Computed values

(110) rock salt lithium chloride surface (Fm-3m, No. 225), 7.2 Å thick film / PBEsol / electron affinity 1.6 eV
(010) yttrium niobate surface (Imm2, No. 44), 9.9 Å thick film / HSE06@PBE / theoretical smallest direct gap 5.201 eV; vs measured: bulk YNbO4 (C2/c): optical gap 4.3 eV (luminescence excitation spectrum)